Simulation summary

[optB88-vdW] infinite-layer CaCuO2: density of states within about 0.4 eV of the Fermi level = 0.166 states/eV per atom
[DFT-PBEsol] orthorhombic TiNbSi4(1 1 0) slab (F222, no. 22), 8.3 Å slab: mean distance to the nearest neighbour = 2.493 Å, distance between the film's outermost nuclei = 7.470 Å, shortest distance between two atoms = 2.432 Å
[DFT-PBEsol] trigonal SnGeSi (P3m1, no. 156), substitutional bismuth on the germanium site (next to 3 Ge and 1 Sn), site fraction 1/8: density of states within about 0.4 eV of the Fermi level = 0.139 states/eV per atom
[DFT-PBE] rhombohedral CdHgSSe(11-20) slab (R3m, no. 160), 8.4 Å slab: ionization potential = 5.55 eV
[PBE+D3(BJ)] monoclinic In3Se2S (Cm, no. 8), ultrathin sheet, 1-layer-thick film: mean distance to the nearest neighbour = 2.594 Å, height between the outermost atoms = 5.474 Å, lattice constant a = 3.966 Å, lattice constant b = 20.55 Å
[PET-OMAD-S (machine-learned potential)] orthorhombic MgZnHgTe3(1 0 0) slab (Imm2, no. 44), 11.2 Å slab: surface energy = 0.26 J/m²
[DFT-PBE] orthorhombic ZrSnS4(1 1 0) slab (Imma, no. 74), 10.2 Å slab: computed smallest direct gap = 0.943 eV
[SevenNet-l3i5 (machine-learned potential)] cubic Li2TaNbO6 (Fm-3m, no. 225): highest zone-centre vibration of the computed cell = 948.5 cm⁻¹
[DFT (LDA)] trigonal Ta2NbC3 (P-3m1, no. 164), substitutional tungsten on the niobium site, site fraction 1/4: density of states within about 0.4 eV of the Fermi level = 0.325 states/eV per atom
[vdW-DF-C09] trigonal TiTa3Al2C2 (P3m1, no. 156), neutral tantalum monovacancy (site 2 of 3), 32-atom supercell, referenced to the pure elements (remark: doubtful: it includes the strain energy of another functional's geometry): defect formation energy = 4.02 eV
[PBE+D3(BJ)] NaCl-type indium arsenide(0 0 1) slab, 8.6 Å slab: density of states within about 0.2 eV of the Fermi level = 0.638 states/eV per atom
[DFT (LDA)] tetragonal scheelite BiVO4 (I41/a), neutral V interstitial, 24-atom cell: computed widest gap near the Fermi level = 1.232 eV, computed gap between filled and empty levels = 0.000 eV
[DFT (r2SCAN)] fcc La (Fm-3m), (001) surface, 7.7 Å film: work function = 2.73 eV [experiment: La (α, hexagonal, P63/mmc): work function = 3.5 eV]
[WC] Al (Fm-3m), (111) surface, 11.5 Å film (remark: doubtful: it includes the strain energy of another functional's geometry): surface energy = 0.93 J/m² [experiment: Al (Fm-3m): mean surface energy = 0.98 J/m²]
[PET-MAD-S 1.6 (machine-learned potential)] trigonal HfZrTiN3 (P3m1, no. 156): elastic constant C44 = 177.6 GPa, Poisson's ratio (Hill average) = 0.242
[r2SCAN+rVV10] tetragonal ordered Mg0.8Cd0.2S(1 0 0) slab (I-4m2, no. 119), 8.1 Å slab: ionization potential = 6.41 eV
[DFT-PBE] hafnon (hafnium silicate), (1 1 0) surface, 4.7 Å slab: mean distance to the nearest neighbour = 1.736 Å, distance between the film's outermost nuclei = 4.256 Å, shortest distance between two atoms = 1.650 Å
[rSCAN] monoclinic HfZr2N2 (P2/m, no. 10): density of states within about 0.4 eV of the Fermi level = 0.394 states/eV per atom
[DFT-PBEsol] TaNbSn4Se12, ultrathin sheet: mean distance to the nearest neighbour = 2.625 Å, height between the outermost atoms = 3.258 Å, lattice constant a = 7.330 Å, lattice constant b = 10.24 Å, mean distance from Nb to its 6 nearest neighbours = 2.602 Å, mean distance from Ta to its 6 nearest neighbours = 2.590 Å
[DFT-PBE] trigonal ordered Ga0.5Al0.5P (P3m1, no. 156), neutral aluminum monovacancy, 36-atom simulation cell: net spin moment of the cell = 1.086 μB, largest spin moment on one atom = 0.204 μB
[HSE06@PBE] zinc-blende gallium nitride(1 1 0) slab (F-43m, no. 216), 8.0 Å slab: ionization potential = 6.61 eV [experiment: GaN (P63mc): ionisation energy = 7.5 eV (p-type; sum of electron affinity and band gap)]
[SevenNet-l3i5 (machine-learned potential)] rhombohedral iron palladium (R-3m, no. 166), neutral iron on the palladium site, 32-site supercell, μ_Fe at the Fe-rich limit: defect formation energy = 0.14 eV
[hybrid DFT (HSE06)] monoclinic MnSbSe2I (C2/m, no. 12), substitutional tin on the antimony site, with 16.7% tin: net spin moment of the cell = 29 μB
[DFT (r2SCAN)] orthorhombic VWCo2Si2(0 1 0) slab (Pmc2_1, no. 26), 20.4 Å slab: work function = 4.46 eV